{"compound": "Be substituting for Ni in amorphous Ni50Zr50", "system": "mean of the per-site values", "method": "r2SCAN", "remark": "not checked against measurements; a learned potential made the glass; only 2 sites gave a value; sites were chosen for an easy hop of the host's atom", "binding energy with an adjacent nickel vacancy, positive when binding is favorable [eV]": -0.03, "barrier to jump into a neighbouring Ni vacancy [eV]": 0.50}